{"formula": "Ru atom occupying an Hf site in amorphous Hf₄₁Si₁₁N₄₈", "case": "mean over sites", "xc": "RPBE on r2SCAN geometries", "remark": "not checked against measurements; a learned potential made the glass; some hops don't start from their lowest state; sites were chosen for an easy hop of the host's atom", "attractive interaction energy with a neighbouring Hf vacancy (negative if repulsive) [eV]": -0.68}